DFT results

When NaCrHfS4 in P2/m is calculated with r2SCAN meta-GGA, the average atomic basin volume of sodium from Bader analysis is 9.7 Å³, the average atomic basin volume of chromium from Bader analysis is 9.8 Å³, the average atomic basin volume of hafnium from Bader analysis is 12.0 Å³ and the average atomic basin volume of sulfur from Bader analysis is 29.6 Å³.
When Mg4Pd7Si6 in Im-3m is calculated with r2SCAN meta-GGA, the bulk modulus B is 127 GPa.
We ran r2SCAN+U on Cu2NiMn3(PO4)6 in P1 and found that its m_e* (DOS) is 8.1 m_e, its effective conduction band density of states (300 K) is 5.8e+20 cm⁻³, its separation between the lowest conduction band and the next one of the same spin is 0.38 eV, its effective hole mass is 10 m_e, its m_dh* is 6.7 m_e and its VB effective density of states at 300 K is 4.3e+20 cm⁻³.
When SrLa2YIr in P4/mmm is calculated with r2SCAN meta-GGA, the reflectivity for light of wavelength 450 nm is 48 %, the reflectivity for light of wavelength 550 nm is 53 %, the reflectivity for light of wavelength 633 nm is 48 % and the reflectivity for light of wavelength 650 nm is 47 %.
We ran r2SCAN meta-GGA on Ba2CaPd in Pnna and found that its ΔE_f is -0.4 eV/atom.
When CsCuPS3 in P21/c is calculated with HSE06 hybrid DFT, the calculated smallest valence-to-conduction band separation at the same k-point is 3.37 eV and the calculated band gap including spin-orbit coupling is 3.30 eV.
When Hf2Hg in I4/mmm is calculated with r2SCAN meta-GGA, the mean interband ε″ (800–2500 nm) is 14.
We ran r2SCAN meta-GGA on Hf3NiPd2GaAl2 in Amm2 and found that its reflectivity for light of wavelength 450 nm is 52 %, its reflectivity for light of wavelength 550 nm is 55 %, its reflectivity for light of wavelength 633 nm is 56 % and its reflectivity for light of wavelength 650 nm is 56 %.
When ZrH2Po in R3m is calculated with r2SCAN meta-GGA, the conduction-band effective mass is 0.34 m_e.
When Co2GaGe2 in C2/c is calculated with r2SCAN meta-GGA, the maximum spin moment within an atomic sphere is 0.93 Bohr magnetons.
When ScRhPtSn in F-43m is calculated with r2SCAN meta-GGA, the V/N is 17 Å³ per atom.
We ran r2SCAN meta-GGA on Ca2Pd3SnGe4 in P-4m2 and found that its bulk resistivity times mean free path along the axis where the product is largest is 25.4 ×10⁻¹⁶ Ω m².
When Sc5Ga2 in Ibam is calculated with r2SCAN meta-GGA, the V/N is 21 Å³ per atom.
We ran r2SCAN+rVV10 on C14H12Br2CdN4S2 in P-1 and found that its first-neighbor distance r(H–Br) is 2.54 angstrom and its first-neighbor distance r(Cd–Br) is 2.60 angstrom.
We ran r2SCAN+SOC on CuInZrS3 in P21/m and found that its hole-band spin splitting is 0.00 meV, its spin-splitting parameter α of the valence band is 0.00 eV Å, its spin splitting Δ_CB is 0.00 meV and its conduction-band spin-splitting coefficient α is 0.00 eV Å.
We ran r2SCAN+rVV10 on RbCdPuTe3 in Cmcm and found that its V_zz at the Rb nucleus is -0.40 ×10²¹ V/m², its EFG asymmetry parameter η at the Rb site is 0.76, its abs(C_Q) for Rb is 1.29 MHz, its highest nuclear quadrupole resonance frequency of rubidium is 0.706 MHz, its V_zz at the Cd nucleus is -5.41 ×10²¹ V/m² and its EFG asymmetry parameter η at the Cd site is 0.39.
When CsPuSnF6 in P1 is calculated with r2SCAN meta-GGA, the first-neighbor distance r(Sn–F) is 2.11 angstrom, the first-neighbor distance r(Pu–F) is 2.24 angstrom and the first-neighbor distance r(Cs–F) is 2.87 angstrom.
When Mg2ZnIn in P4/mmm is calculated with r2SCAN meta-GGA, the volume-normalised absorption cross-section of a small spherical particle in water over 400–700 nm is 7.1 μm²/μm³ and the volume-normalised absorption cross-section of a small spherical particle in water over 700–1350 nm is 1.4 μm²/μm³.
We ran r2SCAN meta-GGA on La3Pd2Au3 in Cmcm and found that its volume-normalised absorption cross-section of a small spherical particle in water over 400–700 nm is 20 μm²/μm³ and its volume-normalised absorption cross-section of a small spherical particle in water over 700–1350 nm is 6.4 μm²/μm³.
We ran r2SCAN shifted to the HSE06 gap on KBrF4 in I4/mcm and found that its n_⊥c (λ = 589 nm) is 1.57 and its n_c(589 nm) is 1.74.
When CoPdPt in Cmcm is calculated with r2SCAN meta-GGA, the C11 is 394 GPa, the C12 is 123 GPa, the C13 is 143 GPa, the C22 is 328 GPa, the C23 is 169 GPa and the C33 is 323 GPa.
When Ti3Ta in Pmm2 is calculated with r2SCAN meta-GGA, the V_zz at the Ta nucleus is 9.40 ×10²¹ V/m², the EFG asymmetry parameter η at the Ta site is 0.26, the abs(C_Q) for Ta is 721 MHz and the highest nuclear quadrupole resonance frequency of tantalum is 153 MHz.
We ran r2SCAN meta-GGA on V4Al5 in C2/m and found that its C11 is 205 GPa, its C12 is 68.6 GPa, its C13 is 48.3 GPa, its C22 is 186 GPa, its C23 is 112 GPa and its C33 is 218 GPa.
When K4AuO4 in I4/m is calculated with r2SCAN meta-GGA, the ΔE_f is -1.1 eV/atom.